Calculations on GeSb2Te4 (R3m) with LAK (remark: doubtful: it includes the strain energy of another functional's geometry) yield a formation energy of -0.01 eV per atom. Measurements on GeSb2Te4 (phase not stated) find a formation enthalpy of -92 kJ/mol.
Calculations on InAl5N6 (C2/m) with PBE yield a formation energy of -0.84 eV per atom.
With PET-OMat-S (machine-learned potential), we obtain for BiSbSeTe2 (Cm) a formation energy of -0.22 eV per atom.
With r²SCAN+rVV10, we obtain for Bi2As2Se3Te3 (Pm) (remark: doubtful: it includes the strain energy of another functional's geometry) a formation energy of -0.15 eV per atom.